Calculated properties

rSCAN run on Mg2TiGa (P4/mmm) finished: cell volume per atom = 17.7 Å^3/atom
r²SCAN run on Al1 Mg1 Zr2 (Pmmm, orthorhombic), in the Zr2ZnAl lattice finished: N(E) within ~0.2 eV of EF = 0.726 states/eV per atom, ⟨vF⟩ = 3.375 10⁵ m/s, Drude plasma energy ħω_p averaged over directions = 3.896 eV, orientationally averaged ρλ figure of merit = 13.29 10⁻¹⁶ Ω m²
PBEsol run on CrB-type vanadium monoboride finished: room-temperature resistivity = 9.0 μΩ-cm; vs expt.: resistivity = 35 μΩ cm (approximate)
r²SCAN run on Hf2 La1 Na1 O6 (R3, rhombohedral) finished: average electron effective mass = 1.26 m0
PBEsol run on Si3CSn2 (Imm2), -0.75% biaxial strain in the (100) plane finished: cell volume per atom = 20.3 Å^3/atom
PBEsol run on KSe (dipotassium diselenide) (P63/mmc, hexagonal) finished: cell volume per atom = 32.9 Å^3/atom
rVV10 run on Hf2TiSe3Te3 (P3m1), +3% uniaxial strain along [11-20] finished: lowest zone-center optical phonon frequency (negative if imaginary) = 17.72 cm⁻¹
WC run on Ca1 Mo2 O4 (I41/amd, tetragonal) finished: largest atomic spin magnetic moment = 1.593 μB